At the AM05 level, a neutral titanium-on-strontium antisite in cubic perovskite strontium titanate (40-atom cell) shows a net spin magnetic moment per cell of 1.968 μB and a max. atomic spin moment m_s of 1.440 μB.

At the PBE+D3(BJ) level, HfZrS3Te (Cm) shows a mean interlayer distance of 6.139 Å.

At the DFT (LDA) level, a neutral silicon vacancy (site 8 of 10) in Ge2Si5 (P1) (28-atom cell, Ge-rich) (remark: doubtful: it includes the strain energy of another functional's geometry) shows an E_f of 3.45 eV.

At the revTPSS level, a phosphorus substitutional on antimony (next to 1 Al and 3 Ga) in gallium aluminum antimonide (GaAl2Sb3) (P3m1) (1 in 12) (remark: doubtful: it includes the strain energy of another functional's geometry) shows a substitution energy E_sub of -0.22 eV.

At the DFT-PBEsol level, a boron substitutional on nitrogen (next to 3 W and 2 Zr) in zirconium tungsten nitride (ZrWN2) (P-6m2) (1 in 16) shows a density of electronic states g(E) within roughly 0.4 eV on either side of the Fermi level of 0.369 states/eV per atom.

According to DFT-PBEsol, the chalcopyrite-type zinc tin phosphide(110) surface (4.0 Å film) has an electron affinity of 4.29 eV. As measured, ZnSnP2 (chalcopyrite, I-42d) has an electron affinity of 4.25 eV.

At the DFT (LDA) level, a neutral arsenic vacancy (next to 2 Ga and 2 In) in indium gallium aluminum arsenide (InGa2AlAs4) (P-4m2) (64-atom cell) (remark: doubtful) shows a net spin magnetic moment per cell of 0.497 μB and a max. atomic spin moment m_s of 0.088 μB.

According to DFT (LDA), the (11-20) surface of ZrMoN2 (P-6m2) (5.9 Å film) has a density of electronic states g(E) within roughly 0.2 eV on either side of the Fermi level of 0.730 states/eV per atom.

According to optB88-vdW, a (010) surface slab of Cu2Al3 intermetallic (about 9 Å thick ({331} on the underlying cubic axes), with Sn for the outermost Al) has a work function Φ of 4.18 eV.

According to DFT-PBEsol, the Ge2Sn(11-20) surface (P-3m1) (6.3 Å film, hydrogen-capped) has an electron affinity of 3.63 eV.

According to DFT-PBE, the (100) surface of FeNi6 (C2/m) (12.4 Å film) has a work function Φ of 4.67 eV.

According to DFT-PBEsol, the (0001) surface of alpha-quartz SiO2 (P3121) (11.0 Å film) has an electron affinity of 4.73 eV. In the lab, SiO2 (amorphous) shows an electron affinity of 0.9 eV (300 K, approximate).

At the DFT-PBEsol level, the rock-salt cesium iodide(110) surface (10.8 Å film) shows a surface energy γ of 0.15 J/m^2.

According to PBE+D3(BJ), a 2D sheet of In2SeS (R3m) (4 layers) has a mean nearest-neighbor separation of 2.598 Å, a thickness excluding van der Waals radii of 29.81 Å and a mean interlayer distance of 8.180 Å.

According to DFT-PBE, the rock-salt sodium chloride(110) surface (12.1 Å film) has a surface energy γ of 0.32 J/m^2. As measured, NaCl (Fm-3m) has a surface energy of 0.3 J/m² (in air, splitting).

At the DFT-PBE level, a neutral Zr vacancy in ZrTa2C3 (P-3m1) (24-atom cell, from the pure elements) (remark: doubtful: it includes the strain energy of another functional's geometry) shows an E_f of 5.74 eV.

At the DFT (LDA) level, the (11-20) surface plane of indium aluminum antimonide (InAlSb2) (R3m) (6.7 Å film) shows an electron affinity of 4.89 eV.

At the rev-vdW-DF2 level, the MoSi3C4(11-20) surface (P3m1) (4.6 Å film) shows a calculated energy gap of 0.00 eV.

At the DFT-PBEsol level, the (010) surface plane of titanium palladium silicide (TiPdSi2) (Pmc21) (14.3 Å film) shows a surface energy γ of 1.58 J/m^2.

According to DFT-PBEsol, Sn3GeO8 (P2) has a ρ of 6.844 g/cm3, a mean nearest-neighbor separation of 1.964 Å, an a of 4.650 Å, a cell parameter along the b axis of 5.653 Å, a c lattice constant of 5.140 Å and an interaxial angle β in the conventional cell of 91.31 degrees.

According to PBE+D3, an arsenic substitutional on tellurium (site 1 of 4) in indium gallium telluride (InGa3Te4) (P3m1) (6.25% As) (remark: doubtful: the moment doesn't fit the electron count, so bands are partly filled on this k-mesh) has a calculated highest occupied to lowest unoccupied eigenvalue gap of 0.000 eV.

At the DFT-HSE06 level, the (010) surface plane of GST (Ge2Sb2Te5) (Cm) (6.0 Å film) shows an electron affinity of 3.82 eV.

According to HSE06@PBE, a 2D sheet of ZrSSe (P3m1) (5 layers) (remark: doubtful) has an E_vac − E_VBM of 6.23 eV.

At the DFT-PBE level, the A-lanthanum oxide(0001) surface (18.1 Å film) (remark: doubtful: it includes the strain energy of another functional's geometry) shows a surface energy γ of 0.59 J/m^2.

At the DFT-PBEsol level, GeSiO4 (C2) shows an average electron effective mass of 0.61 m₀.

According to DFT-r2SCAN, LiC6 (P6/mmm) has a density of electronic states g(E) within roughly 0.2 eV on either side of the Fermi level of 0.149 states/eV per atom.

At the DFT-PBEsol level, a (111) surface slab of Ag3Au intermetallic (about 9 Å thick, with Al for the outermost Au) (remark: doubtful) shows a density of electronic states g(E) within roughly 0.2 eV on either side of the Fermi level of 0.369 states/eV per atom.

At the MACE-MPA-0 (machine-learned potential) level, calcium silicide (CaSi4) (Fmmm) (remark: doubtful) shows a ΔH_f of -0.08 eV/atom.

At the PET-OMat-S (machine-learned potential) level, In3W intermetallic (Fm-3m) shows a mean atomic volume of 21.8 Å3/atom.

At the DFT (LDA) level, the (100) surface of Zn5S4Te (I-4m2) (5.9 Å film) shows an E_vac − E_VBM of 5.18 eV.

According to DFT-PBE, a hafnium substitutional on zirconium in Zr4H7O (P-43m) (1 in 8) has a substitution energy E_sub of 0.25 eV.

According to PBEsol+D3(BJ), Ca8Bi4SO (Cmmm) has an isotropic aggregate V_P of 4.209 km/s, a v_t (polycrystal) of 2.466 km/s and a Debye temperature from elastic wave velocities of 271.5 K.